{"formula": "CaP₄", "sg": "P2₁/c", "case": "(010) slab, 12.9 Å slab", "xc": "PBEsol", "E_vac − E_CBM [eV]": 3.69}
{"formula": "AgKC₂", "sg": "P4/mmm", "case": "(110) slab, 14.9 Å slab", "xc": "WC", "E_vac − E_CBM [eV]": 2.84}
{"formula": "Al₃BNP₃", "sg": "Cm", "case": "(010) slab, 3.5 Å slab", "xc": "HSE06", "E_vac − E_CBM [eV]": 3.26}
{"formula": "AlGaS₃", "sg": "Cmc2₁", "case": "two-dimensional (2D) nanosheet, layer count 2", "xc": "LDA", "E_vac − E_CBM [eV]": 4.15}
{"formula": "Bi₂Ba₄S", "sg": "C2/m", "case": "(100) slab, 12.3 Å slab", "xc": "r2SCAN+SOC", "E_vac − E_CBM [eV]": 1.87}
{"formula": "ZnMgS₂", "sg": "I4̄2d", "case": "(110) slab, 9.8 Å slab", "xc": "PBEsol", "E_vac − E_CBM [eV]": 3.39}
{"formula": "monoclinic zirconia", "sg": "P2₁/c", "case": "(001) slab, 10.4 Å slab", "xc": "PBEsol", "E_vac − E_CBM [eV]": 3.53, "expt.": "ZrO2 (phase not stated): electron affinity = 2.5 eV"}
{"formula": "Zn₂Hg₂CdTe₅", "sg": "R3m", "case": "(010) slab, 8.9 Å slab", "xc": "r2SCAN", "E_vac − E_CBM [eV]": 3.88}
{"formula": "ZnNaKSe₂", "case": "slab model of the (001) surface, about 8 Å thick, orientation given in the ordered crystal's axes, with oxygen in place of the outermost selenium", "xc": "PBEsol", "E_vac − E_CBM [eV]": 2.14}
{"formula": "Bi₂Na₅Cs", "sg": "P3m1", "case": "(112̄0) slab, 13.6 Å slab", "xc": "r2SCAN", "E_vac − E_CBM [eV]": 3.00}
{"formula": "InHgPSe", "sg": "R3m", "case": "(112̄0) slab, 10.5 Å slab", "xc": "WC", "E_vac − E_CBM [eV]": 4.27}
{"formula": "MgPb2SSe2", "sg": "P3m1", "case": "(11-20) surface, 6.1 Å film", "xc": "PBEsol", "E_vac − E_CBM [eV]": 3.93}
{"formula": "CdNaAs", "sg": "Pnma", "case": "(001) slab, 8.0 Å slab", "xc": "HISS", "E_vac − E_CBM [eV]": 2.64}
{"formula": "CrRb₃H₆", "sg": "Fm3̄m", "case": "(110) slab, 9.3 Å slab", "xc": "PBEsol", "E_vac − E_CBM [eV]": 1.95}
{"formula": "LiKS", "sg": "P6₃/mmc", "case": "(112̄0) slab, 10.4 Å slab", "xc": "BEEF-vdW", "E_vac − E_CBM [eV]": 2.38}
{"formula": "Zn₄MgSe₄Te", "sg": "Imm2", "case": "(010) slab, 4.1 Å slab", "xc": "SG4", "E_vac − E_CBM [eV]": 3.26}